Simulation summary

Formula; Space group; System; Method; Remark; Result
Hf2ZrTi5N8; R3m, #160; carbon on the nitrogen site (site 2 of 8), 12.5% C-doped; r2SCAN; -; "lattice constant a 3.091 Å; lattice constant c 60.56 Å; mean distance from the doped site to its 6 nearest neighbours 2.153 Å; change in volume per atom 0.792 %"
V2MoRu3; P4/mmm, #123; neutral ruthenium-site vacancy (14-fold site), 24-site supercell, all Δμ = 0 relative to the elemental phases; r2SCAN+SOC; -; defect formation energy 1.70 eV
Ga4Al4N7P; Cm, #8; neutral nitrogen-site vacancy (site 4 of 7), 32 atoms per supercell; r2SCAN+D3(BJ)-ATM; -; theoretical gap between filled and empty levels 0.000 eV
Sc3VRu4; P4/mmm, #123; (110) facet, slab thickness = 10.9 Å; GAM; -; work function 3.90 eV
MnFePd2PtNi3; Pmmm, #47; -; r2SCAN; doubtful: it includes the strain energy of another functional's geometry; energy of mixing from MnFePt3Ni3 and MnFePd3Ni3 in the Pmmm structure 9.220 meV/atom
MnSnSb2O8; Cmmm, #65; neutral tin-on-antimony antisite, 24-site supercell, all Δμ = 0 relative to the elemental phases; r2SCAN+rVV10; not the ground state; defect formation energy -1.25 eV
LiTiPtAl; P4/nmm, #129; -; PBEsol+DMFT; -; "largest lasting moment of a d shell in the paramagnet 0.141 μB; largest instantaneous moment of a d shell 1.636 μB; mass enhancement of the quasiparticles 1.155"
Heusler FeCo2Ge; Fm-3m; -; PBEsol+DMFT; -; "largest lasting moment of a d shell in the paramagnet 2.539 μB; largest instantaneous moment of a d shell 2.735 μB"